- Nb2PtNi3 [Pmm2]: PET-OMat-S (machine-learned potential) shear modulus (Hill average) 79.47 GPa, Young's modulus (Hill average) 211.1 GPa, Poisson's ratio (Hill average) 0.328, longitudinal speed of sound in a polycrystal 5.306 km/s, transverse speed of sound in a polycrystal 2.683 km/s, elastic Debye temperature 371.9 K
- Ge5S4Se [I4/m]: DFT (PBEsol) shear modulus (Hill average) 49.61 GPa, Young's modulus (Hill average) 120.5 GPa, elastic constant C11 174.4 GPa, elastic constant C12 29.68 GPa, elastic constant C13 7.03 GPa, elastic constant C33 196.5 GPa
- CuNiCo2O4 [P2/m]: SevenNet-l3i5 (machine-learned potential) shear modulus (Hill average) 40.78 GPa, Young's modulus (Hill average) 107.0 GPa, Poisson's ratio (Hill average) 0.311, longitudinal speed of sound in a polycrystal 5.127 km/s, transverse speed of sound in a polycrystal 2.683 km/s, elastic Debye temperature 400.1 K
- InGaWO6 [P-31c]: PET-OMat-S+D3(BJ) (machine-learned potential) shear modulus (Hill average) 71.98 GPa, Young's modulus (Hill average) 188.1 GPa, elastic constant C11 297.2 GPa, elastic constant C12 141.1 GPa, elastic constant C13 106.5 GPa, elastic constant C33 200.0 GPa
- MgPd5Al2 [I4/mmm]: PET-MAD-S 1.6 (machine-learned potential) shear modulus (Hill average) 53.43 GPa, Young's modulus (Hill average) 140.1 GPa, elastic constant C11 192.8 GPa, elastic constant C12 84.88 GPa, elastic constant C13 103.0 GPa, elastic constant C33 149.3 GPa
- NiPtAgCuAl4 [Pmm2]: EAM (force field) shear modulus (Hill average) 40.74 GPa, Young's modulus (Hill average) 107.5 GPa, Poisson's ratio (Hill average) 0.320, longitudinal speed of sound in a polycrystal 4.552 km/s, transverse speed of sound in a polycrystal 2.344 km/s, elastic Debye temperature 317.4 K
- Cd7ZnS6Se2 [P3m1]: Stillinger-Weber (force field) shear modulus (Hill average) 39.28 GPa, Young's modulus (Hill average) 97.27 GPa, elastic constant C11 116.8 GPa, elastic constant C12 36.52 GPa, elastic constant C13 32.34 GPa, elastic constant C33 121.2 GPa
- MgZnSe2 [I-42d]: DFT (r2SCAN) shear modulus (Hill average) 22.59 GPa, Young's modulus (Hill average) 59.87 GPa, elastic constant C11 75.99 GPa, elastic constant C12 47.53 GPa, elastic constant C13 48.26 GPa